## gaseous Sn(C12H28NP2SeTe)2 (C12H28NP2SeTe has SMILES CC(C)P(=[Se])(N=P([Te-])(C(C)C)C(C)C)C(C)C), from the crystal with space group P21/c, 4 formula units per primitive cell
rev-vdW-DF2 results
dipole moment μ: 2.40 D
mean Sn–Se bond distance: 2.988 Å
mean Sn–Te bond distance: 2.936 Å

## gaseous Mg(EtCp)(OH), name: (ethylcyclopentadienyl)(hydroxo)magnesium
ωB97M-V without VV10//ωB97X-D3(BJ) results
μ: 0.91 D

## gaseous Zr(CH3O)3Cl
ωB97X-D3(BJ) results
dipole moment μ: 3.90 D

## gaseous B3N3Cl6 (SMILES ClB1N(Cl)B(Cl)N(Cl)B(Cl)N1Cl), from the crystal with space group R3, 1 formula unit per primitive cell
rev-vdW-DF2 results
dipole moment μ: 0.00 D
lowest harmonic frequency: 46 cm-1
mean B–Cl bond distance: 1.745 Å
mean B–N bond distance: 1.443 Å

## gaseous GaMe3(thf), name: trimethyl(tetrahydrofuran)gallium
ωB97M-V without VV10//ωB97X-D3(BJ) results
μ: 4.37 D

## gaseous Cu(CH3O)(dmap), dmap: 1-dimethylamino-2-propoxide
ωB97X-D3(BJ) results
dipole moment μ: 5.45 D

## gaseous Pd(C11H11N2)(acac) (C11H11N2 has SMILES Cc1cc(C)c(-c2ccccn2)[n-]1), from the crystal with space group P21/c, 8 formula units per primitive cell
rev-vdW-DF2 results
dipole moment μ: 3.06 D
mean Pd–O bond distance: 2.006 Å
mean Pd–N bond distance: 2.000 Å

## gaseous Pd(MeCp)(allyl), name: (allyl)(methylcyclopentadienyl)palladium
ωB97M-V without VV10//ωB97X-D3(BJ) results
μ: 1.16 D